Computed values

A tin dopant on an aluminum site in GaAlB3N5 (R3m, No. 160) (substituted fraction x = 1/4) was studied in HSE (remark: doubtful), where its total spin magnetic moment of the cell equals 1 μB.

Within GGA-PBE, N substituting for O (site 1 of 9) in Ba2SrTi3O9 (Pm) (11.1% N) is found to have a total spin magnetic moment of the cell of 1 μB.

Within SCAN, a neutral Ni vacancy in rutile NiF2 (P42/mnm) (24-atom cell) is found to have a total spin magnetic moment of the cell of 0.000 μB and a maximum spin magnetic moment on a single atom of 1.886 μB.

Within PBE+D3(BJ), a neutral phosphorus vacancy (site 1 of 2) in CdP2 (Pna21, No. 33) (24-site supercell) is found to have a total spin magnetic moment of the cell of 0.991 μB and a maximum spin magnetic moment on a single atom of 0.156 μB.

A bismuth dopant on a tin site (site 1 of 2) in Sn2GeSiO8 (Cmm2, No. 35) (substituted fraction x = 1/8) was studied in GGA-PBE (remark: doubtful: the moment doesn't fit the electron count, so bands are partly filled on this k-mesh), where its total spin magnetic moment of the cell equals 0.588 μB and its maximum spin magnetic moment on a single atom equals 0.074 μB.

A neutral titanium vacancy (6-fold site) in BaSrTi2O6 (P4mm, No. 99) (30-site supercell) was studied in r²SCAN (remark: doubtful: the moment doesn't fit the electron count, so bands are partly filled on this k-mesh), where its total spin magnetic moment of the cell equals 3.625 μB and its maximum spin magnetic moment on a single atom equals 0.502 μB.

Within GGA-PBEsol, an antimony dopant on a titanium site in HfZr2TiO8 (I-4, No. 82) (substituted fraction x = 1/4) is found to have a total spin magnetic moment of the cell of 0.999 μB and a maximum spin magnetic moment on a single atom of 0.237 μB.

Within PBE+D3, a neutral indium-on-selenium antisite in β-InSe (P63/mmc, No. 194) (32-site supercell) (remark: doubtful: the moment doesn't fit the electron count, so bands are partly filled on this k-mesh) is found to have a total spin magnetic moment of the cell of 0.548 μB and a maximum spin magnetic moment on a single atom of 0.141 μB.

A tungsten dopant on a vanadium site in SbVSe4 (P-6m2, No. 187) (1 in every 4, with +2% equibiaxial strain parallel to (0001) in the ordered crystal's frame) was studied in rev-vdW-DF2 (remark: doubtful), where its total spin magnetic moment of the cell equals 1.909 μB.

A neutral germanium vacancy in GeSi11 (P-4m2, No. 115) (48-site supercell) was studied in GGA-PBEsol, where its total spin magnetic moment of the cell equals 0.048 μB and its maximum spin magnetic moment on a single atom equals 0.003 μB.

P substituting for O (site 2 of 4) in HfZrTi2O8 (Cmm2) (3.12% P) was studied in GGA-PBEsol, where its total spin magnetic moment of the cell equals 1 μB and its maximum spin magnetic moment on a single atom equals 0.326 μB.

Within mBJ, a neutral zirconium-on-tellurium antisite in Li2ZrTeO6 (R3, No. 146) (40-site supercell) is found to have a total spin magnetic moment of the cell of 2 μB and a maximum spin magnetic moment on a single atom of 0.529 μB.